compound; system; method; remark; ²H QCC (C_Q) [MHz]; η (EFG)
amorphous InGaZnO4 of low density (5.53 g/cm³); "H atom (neighbours Ga at 1.56 Å (which has 3 O), In at 2.31 Å (4 O); nearest O at 2.58 and 2.76 Å) at an O vacancy holding one H (charge -1; as H on metal; the missing O was bonded to 1 In and 2 Ga; nearest metals Ga at 1.6 Å, In at 2.3 Å, Ga at 2.6 Å, Zn at 3.5 Å and Ga at 3.5 Å)"; LAK on r²SCAN geometries; "such values missed their lab check, which had only other elements; a learned potential made the glass; metals trap two of the electrons, and in HSE06 such forms are almost never as stable as charge +1; includes a lasting rearrangement of the glass"; 0.079; 0.13
a-InGaZnO (In:Ga:Zn = 1:4:1); "H atom (neighbours Ga at 1.62 Å (which has 3 O), Ga at 2.15 Å (2 O); nearest O at 2.58 and 2.76 Å) at an O vacancy holding one H (charge -1; as H on metal; the missing O was bonded to 3 Ga; nearest metals Ga at 1.8 Å, Ga at 2.2 Å, Ga at 2.4 Å, Ga at 2.8 Å and Zn at 3.2 Å)"; r²SCAN; "such values missed their lab check, which had only other elements; a learned potential made the glass; it may ionize in a larger cell; metals trap two of the electrons, and in HSE06 such forms are almost never as stable as charge +1"; 0.059; 0.27